| compound | space group | case | theory | remark | result |
|---|---|---|---|---|---|
| α-cristobalite SiO2(101) with 4.9 single silanols per nm² | - | O atom (in C2H6InO3; bonded to O and In; accepting an H bond from O) of the adsorbed product of the step O-InMe2* + O3 → O-InMe(OOOMe)* (earlier: InMe3 binds at O-H and loses Me as CH4), coverage 0.61 per nm² | r2SCAN+rVV10 | the product may have lower forms | internuclear distance of the oxygen-oxygen bond 1.43 Å; bonded O–In distance 2.11 Å; H···acceptor distance of the hydrogen bond accepted from O 1.60 Å; vertical distance above the highest heavy atom of the adsorbate-free surface 1.5 Å |
| monoclinic HfO2 | P21/c | Sn on Hf's site next to interstitial O, charge +2, C1 symmetry | r²SCAN | - | d_min(O–O) at the defect 1.449 Å; net integrated spin magnetization 0 μ_B |